Computed values

| formula | space group | method | result |
|---|---|---|---|
| SbBr4Cl | P-1 | r2SCAN+D4 | mass density 4.14 g/cm^3 |
| BiLuSe₃ | Cmc2₁ | vdW-DF3-opt2 | magnetic moment 0.0 μB/atom |
| Ga₄TaHf₄Y | Pm | r2SCAN | ΔEf -0.4 eV/atom |
| Pb₂TlTe₄ | R-3m | r2SCAN+rVV10 | magnetic moment 0.0 μB/atom |
| ZnCuLuAs₂ | P3m1 | r2SCAN | ΔEf -0.7 eV/atom |
| Mn₁₆O₃₁ | Fmm2 | r2SCAN+U | average volume per atom 10 A^3/atom |
| ZnMo₂N | P6₃/mmc | r2SCAN | mass density 8.95 g/cm^3; cohesive energy (E_coh) 4.54 eV/atom; total DOS at the Fermi energy 0.61 per eV per atom |
| CuLi₂K₃Se₃ | P-4m2 | r2SCAN | average volume per atom 24 A^3/atom |
| V₁₀K₅O₄F₁₇ | Cmmm | r2SCAN+U | average volume per atom 13 A^3/atom |
| TiRb₃S₃Br | P6₃ | r2SCAN+rVV10 | ΔEf -1.6 eV/atom |
| BeZnLi₄O₄ | C2 | r2SCAN | ΔEf -2.1 eV/atom |
| Cs2AgLuCl6 | Fm-3m | r2SCAN | G-modulus 11 GPa; Young's modulus E 29 GPa |
| Ti₂LiS₄ | P-3m1 | r2SCAN | average volume per atom 18 A^3/atom |
| NbHfLuO₆ | P312 | r2SCAN | average volume per atom 12 A^3/atom |
| LuAc2WO6 | P21/c | r2SCAN+U | average volume per atom 15 A^3/atom |
| Ni₅CeGe₃ | Cmcm | r2SCAN | largest atom-resolved magnetic moment 0.94 μ_B; magnitude of the spin polarisation P at the Fermi energy 0.0 % |
| PbCs | P4₂/nmc | r2SCAN | average volume per atom 51 A^3/atom |
| GaMoRu₂ | Fm-3m | PBE | computed energy gap 0.0 eV |
| ZrPdSb | Pnma | r2SCAN | mass density 8.97 g/cm^3; cohesive energy (E_coh) 4.92 eV/atom; total DOS at the Fermi energy 0.41 per eV per atom |
| FeCrLuSi₂ | P4/nmm | r2SCAN | computed energy gap 0.0 eV |
| TiCrLi₂O₄ | Imma | r2SCAN+U | mass density 4.06 g/cm^3; decomposition energy ΔEd (compound minus competing phases) 39 meV per atom |
| CuSiNS | Pca2₁ | r2SCAN | average volume per atom 14 A^3/atom |
| AlZnIrNi | R3m | r2SCAN | average volume per atom 13 A^3/atom |
| CuAgF₅ | P-1 | r2SCAN | mass density 4.43 g/cm^3; decomposition energy ΔEd (compound minus competing phases) 83 meV per atom; cohesive energy (E_coh) 3.04 eV/atom |